First-principles data

Compound & Space group & System & Method & Remark & Result \\
\hline
platinum digermanide & Pnnm, no. 58 & -1% biaxial strain in the (001) plane & r2SCAN & - & longest distance from Ge to its first shell of neighbours 2.529 Å; strain normal to the (001) plane 1.810 % \\
CuGaCr$_{2}$Se$_{6}$ & R3, no. 146 & - & MACE-MPA-0 (machine-learned potential) & doubtful: it relaxed to a cell whose proportions differ from the given one's by over 8% & volume 22 Å³/atom \\
Ga$_{4}$Al$_{2}$P$_{5}$Sb & Pm, no. 6 & - & PBEsol & without LO-TO splitting & highest zone-center phonon 443 cm-1 \\
TaCoAl & Cmmm, no. 65 & at 4.5 GPa & r2SCAN & - & volume 14 Å³/atom \\
Ti$_{4}$Ir$_{7}$Co & C2/m, no. 12 & at 5 GPa & PBEsol & - & density of states within about 0.4 eV of the Fermi level 1.204 states/eV per atom \\
Ge$_{5}$Sn & P3m1, no. 156 & - & PBEsol & - & formation energy 0.0 eV/atom \\
TlPbCrF6 & P-31c & - & PBE+U & - & volume 18 Å³/atom \\
FeCoSi & P-3m1, no. 164 & -1.2% biaxial strain in the (0001) plane & PET-OMat-S (machine-learned potential) & - & energy relative to the unstrained cell 4.447 meV/atom; mean in-plane stress, positive in tension -5.692 GPa \\
PtZnAl$_{2}$ & P-3m1, no. 164 & - & PET-OMAD-S (machine-learned potential) & - & elastic constant C44 31.16 GPa; Poisson's ratio (Hill average) 0.393 \\
IrAl2 & Fm-3m & - & r2SCAN & - & lowest optical phonon at the zone centre (negative if imaginary) 246.4 cm⁻¹ \\
Si$_{4}$CGe$_{3}$ & Amm2, no. 38 & - & PET-OMat-S (machine-learned potential) & - & volume 19 Å³/atom \\
Si$_{2}$GeSn & P-4m2, no. 115 & -2% uniaxial strain along [001] & MACE-MPA-0 (machine-learned potential) & without LO-TO splitting & highest zone-center phonon 319 cm-1 \\
Sn$_{4}$GeSTe$_{4}$ & R3m, no. 160 & +3% biaxial strain in the (11-20) plane & PBE & - & strain normal to the (11-20) plane -1.702 % \\
RuIr$_{3}$O$_{8}$ & R-3, no. 148 & +1% biaxial strain in the (11-20) plane & PBE & - & volume 10 Å³/atom \\
wurtzite AlN & P63mc & -1% biaxial strain in the (10-10) plane & PBE & - & electron effective mass 0.30 m_e \\
Ga$_{3}$Al$_{2}$As$_{2}$Sb$_{3}$ & R3m, no. 160 & - & rSCAN & - & calculated smallest direct gap 0.368 eV \\
hcp cobalt & - & - & PBEsol & doubtful & mean Fermi velocity 3.524 10⁵ m/s \\
MgCdZnO3 & P3m1 & -2% biaxial strain in the (11-20) plane & PBEsol & - & lattice constant a 3.068 Å; lattice constant c 7.550 Å; density 6.622 g/cm³; mean distance to the nearest neighbour 2.122 Å; shortest distance from O to its first shell of neighbours 2.079 Å; longest distance from O to its first shell of neighbours 2.321 Å \\
In$_{2}$GaAlO$_{6}$ & R3, no. 146 & +2% uniaxial strain along [0001] & PBE & - & mean transverse strain -0.360 % \\
InGaN$_{2}$ & P3m1, no. 156 & - & LDA & - & formation energy -0.4 eV/atom \\
CdZn$_{3}$S$_{2}$Se$_{2}$ & Cmm2, no. 35 & +0.8% biaxial strain in the (100) plane & LAK & - & calculated band gap 2.0 eV \\
Sc$_{2}$GaAlO$_{6}$ & P-6m2, no. 187 & -1.2% biaxial strain in the (11-20) plane & SevenNet-0 (machine-learned potential) & - & volume 11 Å³/atom \\
TiPtSi & Pnma & +1% biaxial strain in the (001) plane & PBEsol & - & volume 15 Å³/atom \\
YNi$_{2}$Ga$_{2}$C & I4/mmm, no. 139 & - & PBE & - & density 6.447 g/cm³; mean distance to the nearest neighbour 2.202 Å; lattice constant a 3.618 Å; lattice constant c 14.08 Å; mean distance from the Ga site to its first shell of neighbours 1.957 Å \\
Hf$_{9}$WFe$_{3}$P & P6$_{3}$/mmc, no. 194 & - & PBE & - & largest spin moment on one atom 1.360 μB \\
AgAuCu$_{2}$Sn$_{4}$ & P3m1, no. 156 & on the lattice of CoAuCu2Sn4 & WC & - & density of states within about 0.2 eV of the Fermi level 0.344 states/eV per atom \\
Sc$_{5}$In$_{2}$N$_{7}$ & I4/mmm, no. 139 & - & PET-OMat-S (machine-learned potential) & - & volume 12 Å³/atom \\
SrPbTi$_{2}$O$_{6}$ & I-42m, no. 121 & on the lattice of SrPbSn2O6 & r2SCAN & - & mean distance to the nearest neighbour 2.190 Å; mean distance from the Ti site to its 6 nearest neighbours 2.033 Å \\
NaRu$_{3}$Si$_{2}$ & P6/mmm, no. 191 & - & PW91 & - & magnetic moment 0.3 μB/atom \\
LaB$_{2}$C$_{2}$ & P4/mbm, no. 127 & +1% biaxial strain in the (001) plane & PBE & - & strain normal to the (001) plane -0.458 % \\
Zr7P4O8 & P-1 & - & r2SCAN & - & electron effective mass 1.15 m_e \\
Cd2SSe & R3m & +0.5% biaxial strain in the (0001) plane & Stillinger-Weber (force field) & - & volume 26 Å³/atom \\